{"formula": "Cu₂CdSiS₄", "sg": "Pmn2₁", "xc": "r²SCAN+rVV10", "bulk modulus [GPa]": 84}
{"formula": "Hg₃TeSe₂", "sg": "Cc", "xc": "r²SCAN+rVV10", "bulk modulus [GPa]": 49}
{"formula": "MgMnTi₂O₆", "sg": "R3̄", "xc": "r²SCAN+U", "bulk modulus [GPa]": 177}
{"formula": "Ga₂GeO₅", "sg": "P1̄", "xc": "r²SCAN+rVV10", "bulk modulus [GPa]": 161}
{"formula": "Cd₂SnO₄", "sg": "Pbam", "xc": "r²SCAN+rVV10", "bulk modulus [GPa]": 161}
{"formula": "Co₂Ge", "sg": "Pnma", "xc": "r²SCAN", "bulk modulus [GPa]": 201}
{"formula": "CaMn₆GaGe₅", "sg": "P6̄m2", "xc": "r²SCAN", "bulk modulus [GPa]": 67}